According to r²SCAN+U, Y2ZnTiO6 in P2_1/m has a formation enthalpy of -3.34 eV/atom.

At the r²SCAN level, hafnium nitride (HfN) in P6_3/mmc shows a shear modulus of 176 GPa and a Young modulus of 435 GPa. In experiments on HfN (Fm-3m), the Young's modulus is 420 GPa (ceramic, 298 K, 5% porosity). In experiments on HfN (rock salt, Fm-3m), the shear modulus is 174 GPa.

At the GGA-PBE level, EuGdAlO4 in I4mm shows a volume of 12.2 Å^3/atom.

At the r²SCANh level, LiSrLaH6 in I4mm shows a net magnetic moment μ of 0.00 μB per atom.

According to r²SCAN+U, Cs2MnPdF6 in Fm-3m has a net magnetic moment μ of 0.30 μB per atom.

At the r²SCAN+U level, Cs2MnO3 in C2/c shows a formation enthalpy of -1.74 eV/atom.

According to r²SCAN+U, K6Ni5Mn6O23 in P1 (remark: the magnetic order is undecided) has a maximum atomic magnetic moment μ_max of 2.65 Bohr magnetons, a magnetization of 0.00 T and a min(E_non-FM) − EFM of -3 meV per magnetic atom.

At the r²SCAN linear response level, CdI2-type vanadium(II) chloride shows a Curie-Weiss temperature from linear response of -246 K. Measurements on it find a Curie-Weiss temperature of -437 K (CdI2 type, from high-temperature susceptibility, magnetic susceptibility).

At the r²SCAN level, silver antimony selenide (AgSbSe2) in R-3m shows a volume of 23.9 Å^3/atom.

According to r²SCAN, Co2AlB2 in Cmmm has a maximum atomic magnetic moment μ_max of 0.52 Bohr magnetons, a magnetization of 0.00 T, an abs(P(EF)) of 0.0 % and a min(E_non-FM) − EFM of -4 meV per magnetic atom.

According to GGA-PBE, TlLu2SCl5 in P-1 has a density of 4.29 g/cm³, a formation energy with respect to competing phases of -4 meV atom⁻¹ and a cohesive energy per atom of 4.26 eV/atom.

According to r²SCAN, Co2Rh4GaGe in R-3m has a formation enthalpy of -0.36 eV/atom.